compound & case & functional & smallest Sr bond length, most stable domain-wall configuration [angstrom] & Bader charge of Sr at its most stable site at the domain wall [e] & shortest bond length of Sr in the energetically favoured domain [angstrom] & net atomic charge of Sr from Bader analysis, preferred domain [e] \\
\hline
Sr_Ba substitutional defect at the 180° DW on (100) in tetragonal BaTiO₃ & with a and b clamped to SrTiO3, charge 0, defect at (0, 0, 0) of the non-polar parent's cell, one defect per 65 Å² of wall & r2SCAN+rVV10 & 2.68 & 1.63 & 2.68 & 1.63 \\